VBr2 (vanadium bromide) [P-3m1, #164]; evGW0@r2SCAN; calculated E_g 4.25 eV
BaSrW2O8 [I-4m2]; HSE06; calculated E_g 6.20 eV
Ta7In intermetallic [Fm-3m, #225]; MS2; calculated E_g 0.00 eV
ZrVSn [I4/mmm]; SOGGA11; calculated E_g 0.00 eV